Calculations on Ge_Zr-O_i in monoclinic ZrO2 (charge +1, spin 1/2, about C1 symmetry, nucleus: O with 1 O at 1.32 Å, 1 Ge at 1.97 Å and 2 Zr at 2.56 to 2.83 Å, part of the defect, 1.32 Å from the atom with the most spin) with PBEsol on HSE06 geometries yield an isotropic ¹⁷O HFCC of -18.0 MHz, an anisotropic ¹⁷O hyperfine coupling constant b (A∥ = a + 2b) of -70.0 MHz, a quadrupolar coupling constant χ of oxygen-17 of -11.9 MHz and a N↑ − N↓ in the atom's Voronoi cell of 0.393 electrons.

With HSE06 on r2SCAN geometries, we obtain for an O atom (bonded to 2 In and 1 Ga; 3.67 Å from the defect) at interstitial H (charge -1; as H on metal; nearest metals In at 1.8 Å, Ga at 2.0 Å, Zn at 2.0 Å, Ga at 2.8 Å and Ga at 3.1 Å) in amorphous phase of In-Ga-Zn-O with 3:2:1 cation stoichiometry (remark: such values missed their lab check; a learned potential made the glass; usually not the lowest form at this charge) a ¹⁷O C_Q of 4.81 MHz.

With HSE06 (partly with r2SCAN force constants) + T-matrix and Boltzmann transport, we obtain for Ni on Ga's site in wurtzite GaN (space group P63mc) (charge -1, 2 unpaired electrons, no free-carrier scattering, 1e20 defects/cm³) (remark: the same calculation in r2SCAN missed its lab check on dopants that give free carriers; the defect's scattering is probably a little low; leaves out scattering by the defect's spin or reorientation; from a small supercell, whose images affect the defect strongly) an average phonon-defect scattering rate at 1 THz of 0.23 ns⁻¹, an average phonon-defect scattering rate at 1.5 THz of 1.3 ns⁻¹, an average phonon-defect scattering rate at 2 THz of 5.2 ns⁻¹, an average phonon-defect scattering rate at 3 THz of 45 ns⁻¹, an average phonon-defect scattering rate at 4 THz of 54 ns⁻¹ and an average phonon-defect scattering rate at 6 THz of 27 ns⁻¹.

Calculations on the aqueous-phase hydrolysis of the In-P linkage by water in the In(OH)2(H2O)-PH2 cluster representing InP (6 further explicit waters, in pure water, hydrolysis) with ωB97M-V/SMD//B3LYP-D4 (remark: this method missed its lab check; includes the metal's uptake of water; the metal may hold too few waters) yield an electronic energy ΔE of the prereaction complex referenced to the free reactants of -89.7 kJ/mol, a TS1 (H transfer) ΔEel vs. infinitely separated reactants of 29.9 kJ/mol, an electronic energy of the intermediate relative to the separated reactants (with the bond whole and no new group other than water on the metal) of -44.4 kJ/mol, a second-step (In–P bond scission) transition-state electronic energy relative to the reactants at infinite separation of -44.4 kJ/mol and an electronic energy change from the isolated reactants to the product complex of -45.1 kJ/mol.

With LAK on r2SCAN geometries, we obtain for a Zn atom (bonded to 4 O; 3.54 Å from the defect) at interstitial H (charge -1; as H on metal; nearest metals Zn at 1.6 Å, Zn at 1.8 Å, Zn at 3.1 Å, Zn at 3.2 Å and Ga at 3.3 Å) in amorphous ternary oxide containing gallium and zinc in a mole ratio of 1 to 5 (remark: such values missed their lab check; a learned potential made the glass; usually not the lowest form at this charge; the sign means little, as η is near 1) a ⁶⁷Zn quadrupolar coupling constant C_Q of 18.0 MHz.

With RPBE on r2SCAN geometries, we obtain for an extra Li atom in amorphous TiSi (relaxed from the largest voids, mean over sites) (remark: not checked against measurements; a learned potential made the glass) a solution energy referenced to bulk Li of 0.49 eV.

Calculations on CO* → C* + O* on mixed Al/Co-terminated CoAl(110) with 6.6 CO/nm² preadsorbed (0.91 nm² cell) with r2SCAN+rVV10//rev-vdW-DF2 (remark: the same calculation in rev-vdW-DF2 missed its lab check on clean surfaces' barriers; the layer rearranges into a higher form than its reference, and a lower one may exist; any barrier to entering the layer is left out; the slab's lower magnetic state isn't used) yield a TS energy vs. gas-phase reactant of -0.28 eV.

Calculations on the reaction O-AlMe2* + H2 → O-AlHMe* + CH4 (co-reactant's ligand exchange; following O-H* + AlMe3 → O-AlMe2* + CH4; the grafted Al is bonded to one O and one OH of the surface) on hydroxylated α-cristobalite SiO2(101) (single silanols, 4.9 OH/nm²) (1.63 nm² cell) with transition-state theory on HSE06-D3(BJ)//r2SCAN+rVV10 (remark: r2SCAN+rVV10 missed its lab check on barriers) yield a log10 of the gas-surface reaction rate per available site (s⁻¹) at a reactant partial pressure of 1 Torr and 100 °C of -17.8, a log10 of the gas-surface reaction rate per available site (s⁻¹) at a reactant partial pressure of 1 Torr and 200 °C of -13.0, a log10 of the gas-surface reaction rate per available site (s⁻¹) at a reactant partial pressure of 1 Torr and 300 °C of -9.9 and a log10 of the gas-surface reaction rate per available site (s⁻¹) at a reactant partial pressure of 1 Torr and 400 °C of -7.7.